Computed values

## tetragonal Al3 Ru2 (No. 139), vacancy-assisted nickel migration, Al sublattice, paired with V_Al, rich limits at the elemental references or the onset of spontaneous vacancy formation, other compounds not considered
optB86b-vdW on r2SCAN geometries results
remark: the same calculation in r2SCAN missed its lab check; an upper bound; diffusion in real samples may be far faster
Ru-rich activation energy for diffusion via equilibrium vacancies: 2.61 eV
Al-rich activation energy for diffusion via equilibrium vacancies: 3.72 eV

## 4H-carborundum (No. 186), F$_{C}$–Ge$_{Si}$ pair, lowest formation energy configuration for each q
DD-r2SCAN results
remark: not checked against measurements
lowest eigenvalue of the elastic dipole tensor in charge state +1, with the Fermi level at the VBM (positive for lattice expansion): -1.9 eV
intermediate principal double-force moment of the defect (elastic dipole, positive = expansive), charge +1, Fermi level at the top of the valence band: 9.3 eV
maximum principal elastic dipole, charge +1, E$_{F}$ − E$_{VBM}$ = 0 (positive for expansion): 21.5 eV

## m-hafnium(IV) oxide, La$_{Hf}$–Y$_{Hf}$ pair, charge -1, spin 1/2, about C1 symmetry, nucleus: Hf with 7 O at 2.04 to 2.22 Å, 3.0 Å from the atom with the most spin
r2SCAN on HSE06 geometries results
remark: this charge is never the stable one; the isotropic part lacks core polarization
¹⁷⁷Hf isotropic hyperfine parameter a$_{iso}$: -6.71 MHz
¹⁷⁷Hf dipolar HFC A$_{dip}$ (A∥ = A$_{iso}$ + 2A_dip): -0.38 MHz

## amorphous oxide with a metal composition of In:Ga:Zn = 1:2:1, Ga atom (bonded to 5 O; 3.97 Å from the defect) at interstitial H (charge +1; as a hydroxyl; nearest metals Ga at 2.4 Å, Ga at 2.4 Å, Zn at 2.6 Å, Zn at 2.7 Å and In at 2.8 Å)
r2SCAN results
remark: such values missed their lab check; a learned potential made the glass
⁷¹Ga quadrupolar coupling constant C_Q: 16.3 MHz
η$_{Q}$: 0.82